Computed values

[PBEsol on r2SCAN geometries] Ir (space group Fm-3m), interstitial N at the coherent twin boundary on (111) (remark: not checked against measurements): ΔE_seg, most favourable site in the fault, negative values favouring segregation = -0.021 eV
[r²SCAN] Si (space group Fd-3m), Cr interstitial at the (111) CTB, defect charge of +1 (remark: not checked against measurements): ΔE_seg, most favourable site in the fault, negative values favouring segregation = -0.012 eV